Calculated properties

According to PBEsol on HSE06 geometries, an O interstitial in HfO2 in Pca2_1, #29 (charge +1, spin 1/2, about C1 symmetry, nucleus: Hf with 7 O at 2.03 to 2.25 Å, 4.56 Å from the atom with the most spin) (remark: this charge is never the stable one; the electron may be partly the host's own) has a Voronoi spin population of the atom of 0.003 electrons.
At the r²SCAN ΔSCF level, a-InGaZnO (In:Ga:Zn = 5:1:6) (non-defective) (remark: such values missed their lab check; a learned potential made the glass) shows a change in the mean binding-energy difference O 1s less Ga 2p (relative to crystalline β-Ga2O3, mean over 4 quenched samples) of -0.43 eV, a change in the mean binding-energy difference O 1s less Ga 2p (relative to crystalline β-Ga2O3, lowest of 4 quenched samples) of -0.52 eV, a change in the mean binding-energy difference O 1s less Ga 2p (relative to crystalline β-Ga2O3, highest of 4 quenched samples) of -0.27 eV, a 1σ variation of the shift in mean ΔBE(O 1s − Ga 2p) across 4 quenched models of 0.11 eV, a change in the mean binding-energy difference O 1s less In 3d (relative to crystalline In2O3, mean over 4 quenched samples) of -0.03 eV and a change in the mean binding-energy difference O 1s less In 3d (relative to crystalline In2O3, lowest of 4 quenched samples) of -0.05 eV.
At the r2SCAN level, an O atom (bonded to 1 In, 1 Ga and 2 Zn; 3.40 Å from the defect) at an O vacancy holding one H (charge +1; as H on metal; the missing O was bonded to 1 Ga and 2 Zn; nearest metals Ga at 1.8 Å, Zn at 2.1 Å, Zn at 2.8 Å, In at 3.1 Å and Ga at 3.7 Å) in low-density a-InGaZnO4 (ρ = 4.75 g/cm³) (remark: such values missed their lab check; a learned potential made the glass) shows a ¹⁷O quadrupole coupling constant (C_Q) of 2.93 MHz and an asymmetry η_Q of the quadrupole coupling tensor of 0.41.
At the harmonic transition-state theory on RPBE//rev-vdW-DF2 level, the reaction Rh(CH2CHCH2)3* + O* → Rh(CH2CHCH2)2(CH2CHCH)* + OH* on Rh(111) precovered with 10.2 O per nm² (1.57 nm² cell) (remark: may be too fast, as any rise to the separated fragments isn't counted) shows a common logarithm of the rate constant of the forward reaction in s⁻¹ per site, at 200 °C and unit coverages of -3.8, a common logarithm of the rate constant of the forward reaction in s⁻¹ per site, at 300 °C and unit coverages of -0.9 and a common logarithm of the rate constant of the forward reaction in s⁻¹ per site, at 400 °C and unit coverages of 1.2.
According to CCSD(T)//ωB97X-D3(BJ), the gas-phase dissociative ionization e⁻ + CH2tBu → Me2C=CH2⁺ + CH3 + 2 e⁻ (parent molecule: neopentyl radical) (remark: not checked against measurements) has a thermodynamic threshold energy at 0 K of 10.02 eV.
At the HSE06-D3(BJ)//r²SCAN+rVV10 level, the reaction O-H* + MoO2Cl2 → O-MoO2Cl* + HCl at a full inhibitor layer of 1-octanethiol (bound by OctSH + OH* → C8H17S* + H2O; 4.5 per nm²) on a-Al2O3 (7.2 OH/nm²) (surface cell area 1.11 nm²) (remark: not checked against measurements; an unconfirmed saddle; one patch of a glass that a learned potential made; the slab has a lower form) shows a ΔE‡ relative to the separated reactants of 0.94 eV and a ΔE‡ (from the adsorbed state) of 1.40 eV.
According to LDA, a parallel bilayer of MoS2 in AbA BcB stacking (under a vertical pressure of 2 GPa, sites lettered from the bottom, anions in capitals) (remark: not checked against measurements) has an interlayer separation measured between the facing planes of atoms of 2.709 Å, a change in electrostatic potential from the bottom vacuum to the top vacuum of -115.6 mV, a rigid-layer shear mode frequency of 33.3 cm^-1, an interlayer breathing mode of rigid layers of 51.4 cm^-1, an E_VB(K) − E_(VB−1)(K) of 131 meV and an average electrostatic potential at the top-layer atoms relative to the bottom-layer atoms of -111.3 mV.
At the HSE06 ΔSCF on r²SCAN+rVV10 geometries level, a C atom (in a molecule with no bond to the surface; bonded to 3 H and N; one of 3 alike) of intact adsorbed NMe3 on amorphous SiO2 with 4.1 OH per nm² (coverage 0.69 per nm²) (remark: not checked against measurements; one small patch, and a learned potential made the glass; the surface is metastable, as it has a lower form; at best metastable, as a reacted form is lower) shows a core-level C 1s binding-energy shift (relative to C bonded to 3 H and N in gaseous NMe3) of 0.58 eV.
At the r²SCAN+rVV10 level, Al/V co-substituted anatase TiO2 with 1 Al and 1 V on the Ti sublattice per 16 f.u. (stress-free P1 structure, lowest-energy arrangement identified, parent anatase axes, a ≤ b) (remark: not checked against measurements; the cell is polar, so this may be a frozen ferroelectric's response; includes local shifts around the defects) shows a formal-charge ionic polarization of 3.8 μC/cm².
At the PBEsol on r²SCAN geometries level, Pt migration by the vacancy mechanism in RuAl in Pm-3m (on Ru's site, paired with a vacancy of Ru) (remark: the same calculation in r2SCAN missed its lab check) shows a Q at fixed vacancy concentration of 2.41 eV.
According to r²SCAN+rVV10, one Kr atom in organosilicate glass (SiCOH) with one methyl group to three Si (modelled as Si30C10O55H30) (at one cell's lowest site, centred 3.23 Å from the nearest atom of the undisturbed glass, closest contact Kr to H 3.25 Å) (remark: not checked against measurements; the glass is a bond-switching model) has a ΔE_sol (free gas → dissolved state, negative if exothermic) of -0.28 eV and a zero-point energy correction to the solution energy of 0.01 eV.
According to HSE06-D3(BJ) on r²SCAN+rVV10 geometries, an antiparallel PtSe2 homobilayer with the stacking sequence AbC CbA (site letters run upward through the stack, cations lowercase and anions uppercase) (remark: not checked against measurements; sensitive to the layer spacing, which this method didn't relax) has an E_tot − E_tot(AbC AcB stacking) of 212.28 meV per unit cell.
At the r²SCAN ΔSCF level, a Zn atom (neighbours O at 1.89, 1.91 and 1.92 Å; nearest metal Zn at 2.85 Å; 2.32 Å from the defect) at an O vacancy (charge +2; the missing O was bonded to 1 In, 1 Ga and 1 Zn; nearest metals In at 2.2 Å, Zn at 2.3 Å, Ga at 2.8 Å, Zn at 3.1 Å and Zn at 3.4 Å) in a-InGaZnO (In:Ga:Zn = 1:1:4) (remark: not checked against measurements; a learned potential made the glass; without the cell's charged background, about 0.2 eV higher per unit of positive charge) shows a ΔE_B(Zn 2p) with respect to the pristine-film Zn average of 0.87 eV.
According to PBEsol, wurtzite AlN with 25% Y on the cation sublattice, the Y atoms filling neighboring basal planes in turn (relaxed lattice, Al36Y12N48 simulation cell) (remark: the same calculation in HSE06 missed its lab check) has a theoretical E_gap (counting any defect levels) of 2.3 eV.
At the B2GP-PLYP-D3(BJ)//ωB97X-D3(BJ) level, gaseous Co(C2H4)2 (name: bis(ethylene)cobalt) (remark: not checked against measurements; spin-contaminated) shows an electron affinity E(optimized neutral) − E(optimized anion) of 0.74 eV and an anion VDE of 0.90 eV.
According to r²SCAN on HSE06 geometries, the P vacancy in cubic InP in F-43m, #216 (charge 0, spin 1/2, about D2d symmetry, nucleus: P with 4 In at 2.55 to 2.57 Å, 2.57 Å from the atom with the most spin, mean of 8 alike) (remark: this charge is never the stable one; a mean over unlike nuclei or directions; the isotropic part lacks core polarization) has an isotropic ³¹P hyperfine coupling constant of 86.8 MHz and an anisotropic part of the ³¹P hyperfine tensor, (A∥ − a_iso)/2 of 12.7 MHz.